First-principles data

Task: estimate the r²SCAN on r²SCAN+rVV10 geometries result for intact adsorbed NbCl5 on α-cristobalite SiO2(101) with 4.9 single silanols per nm² (coverage 0.61 per nm²).
Answer: E<sub>vac</sub>(with adsorbate) − E<sub>vac</sub>(without adsorbate) 0.16 eV